DFT results

A C atom (in C8H12HfNO2; bonded to 3 H and N; one of 2 alike) of the adsorbed product of the step O-Hf(C5H5)(NMe2)2* + HCOOH → O-Hf(C5H5)(NMe2)(O2CH)* + HNMe2 (earlier: HfCp(NMe2)3 binds at O-H and loses NMe2 as HNMe2) on SiO2(101) (α-cristobalite, single SiOH: 4.9 nm⁻²) (surface coverage 0.61 nm⁻²) was studied in HSE06 ΔSCF on r2SCAN+rVV10 geometries (remark: not checked against measurements; the product may have lower forms), where its C 1s CLS (reference: C bonded to 3 H and 1 N in CpHf(NMe2)3 gas) equals 0.12 eV. A C atom (in C6H6, which has no bond to the surface; bonded to H and 2 C; one of 6 alike) of reacted Mo(C6H6)2 (split into C6H6Mo (on O and Ru) and C6H6 (with no bond to the surface)) on Ru(0001)-p(2×2)-O (θ = 1/4, hcp sites) (surface coverage 0.99 nm⁻²) was studied in RPBE ΔSCF on r2SCAN+rVV10 geometries (remark: not checked against measurements; other products may be lower; a charge-transfer final state, so the main line may lie higher), where its core-level C 1s binding-energy shift (relative to C bonded to H, 2 C and Mo in gaseous Mo(C6H6)2, after adding the adsorbate-free surface's work function) equals -0.49 eV. Within r2SCAN ΔSCF on r2SCAN+rVV10 geometries, a C atom (in C2H5Zn; bonded to 3 H and C) of the adsorbed product of the step O-H* + ZnEt2 → O-ZnEt* + C2H6 on hydroxylated monoclinic HfO2(-111) surface (2.3 terminal OH/nm², 2.3 bridging OH/nm²) (surface coverage 0.76 nm⁻²) (remark: not checked against measurements; the product may have lower forms) is found to have a core-level C 1s binding-energy shift (relative to C bonded to 3 H and C in gaseous ZnEt2) of -0.92 eV, an initial-state part of the C 1s shift (relative to C bonded to 3 H and C in gaseous ZnEt2) of 0.30 eV and a final-state (screening) part of the C 1s shift (relative to C bonded to 3 H and C in gaseous ZnEt2) of -1.22 eV. A C atom (bonded to H, 2 C and Ru, and to Mo of the surface; C-C 1.52 to 1.53 Å, C-Ru 2.12 Å, C-surface Mo 2.29 Å; one of 2 alike) of intact adsorbed (benzene)(1,3-cyclohexadiene)ruthenium on pristine molybdenum (110) substrate (surface coverage 0.89 nm⁻²) was studied in r2SCAN ΔSCF on r2SCAN+rVV10 geometries (remark: not checked against measurements; partly dissociated, with a bond stretched by over 18%), where its core-level C 1s binding-energy shift (relative to C bonded to H, 2 C and Ru in gaseous Ru(C6H6)(chd), 1.43, 1.52 and 2.16 Å from its heavy neighbours, after adding the adsorbate-free surface's work function) equals -0.28 eV, its initial-state part of the C 1s shift (relative to C bonded to H, 2 C and Ru in gaseous Ru(C6H6)(chd), 1.43, 1.52 and 2.16 Å from its heavy neighbours, after adding the adsorbate-free surface's work function) equals 2.21 eV and its final-state (screening) part of the C 1s shift (relative to C bonded to H, 2 C and Ru in gaseous Ru(C6H6)(chd), 1.43, 1.52 and 2.16 Å from its heavy neighbours, after adding the adsorbate-free surface's work function) equals -2.49 eV.